Simulation summary

CaSb2Ti (R-3m, No. 166), Ti-site Ga (GaTi), substitution level 1/7
functional: HISS
N(E) within ~0.4 eV of EF: 0.226 states/eV per atom

Nb3Ti (Fm-3m, No. 225)
functional: rev-vdW-DF2
N(E) within ~0.4 eV of EF: 1.653 states/eV per atom